Q: What does HSE give for the V-Pd-Co-Ni compound VPdCoNi [Pmmm]?
A: The DOS within ~0.2 eV of EF is 0.331 states/eV per atom and the mean magnitude of the group velocity on the Fermi surface is 3.616 10⁵ m/s.

Task: estimate the GGA-PBEsol result for TiMoCo6 [P-6m2] (-1% biaxial strain in the (0001) plane).
Answer: DOS within ~0.2 eV of EF 0.896 states/eV per atom, E(ε) − E(0) 4.338 meV/atom and average in-plane normal stress (+ tensile, − compressive) -5.906 GPa

Task: estimate the HSE result for AlB2 [P6/mmm] (+2.4% shear strain between [11-20] and [1-100]).
Answer: DOS within ~0.2 eV of EF 0.107 states/eV per atom

Task: estimate the HSE result for Ge2 Mo1 Si4 Ti2 [C222].
Answer: DOS within ~0.2 eV of EF 0.210 states/eV per atom

Task: estimate the WC result for half-Heusler ErNiBi [F-43m].
Answer: DOS within ~0.2 eV of EF 5.960 states/eV per atom, mean magnitude of the group velocity on the Fermi surface 0.357 10⁵ m/s, spin polarization near the Fermi level -94.40 % and largest single-site spin moment (m_max) 2.568 Bohr magnetons

Task: estimate the GGA-PBEsol result for the Ti-Co-Cu compound Ti2Co3Cu [R-3m].
Answer: DOS within ~0.2 eV of EF 1.417 states/eV per atom, spin polarization near the Fermi level -31.09 %, Voigt–Reuss–Hill shear modulus 91.37 GPa, VRH-averaged elastic modulus E 236.7 GPa, elastic constant C11 344.2 GPa and elastic constant C12 147.9 GPa

Task: estimate the HSE06+D3(BJ) result for niobium sulfide (NbS2) [R-3m] (under uniaxial strain of +4.5% in the [1-100] direction).
Answer: DOS within ~0.2 eV of EF 0.453 states/eV per atom, mean magnitude of the group velocity on the Fermi surface 5.898 10⁵ m/s, E(ε) − E(0) 17.16 meV/atom and applied uniaxial stress (σ > 0 for tension) 6.487 GPa

Task: estimate the HSE06+D3(BJ) result for hexagonal Sb2Te [P-3m1] (+3% uniaxial strain along [11-20]).
Answer: DOS within ~0.2 eV of EF 0.069 states/eV per atom, E(ε) − E(0) 4.750 meV/atom and applied uniaxial stress (σ > 0 for tension) 1.796 GPa